Calculated properties

| compound | space group | system | method | remark | defect pairing energy (negative when pairing is favourable) [eV] |
|---|---|---|---|---|---|
| AlIn8As9 | Cm | close pair | r2SCAN+D4 | - | -0.002 |
| La6Rh10Pt2Ga3As9 | C2 | dopants close together | BEEF-vdW | doubtful: it includes the strain energy of another functional's geometry | -0.229 |
| Ca2Rh2In7Sn | P1 | dopants close together | r²SCAN | doubtful | 0.281 |
| Y2Pd6PS7 | R3 | far pair | r²SCAN | doubtful | 0.007 |
| TiV13Co2 | Cm | dopants far apart | HSE | doubtful: it includes the strain energy of another functional's geometry | -0.733 |
| Hf7PdN8 | Cm | close pair | HSE12s | doubtful: it includes the strain energy of another functional's geometry | -0.546 |
| CdAg5Al10 | Cm | far pair | DFT-LDA | doubtful: it includes the strain energy of another functional's geometry | -0.151 |
| IrPt5Pd4Si5 | C2 | dopants far apart | HSE | doubtful: it includes the strain energy of another functional's geometry | -0.252 |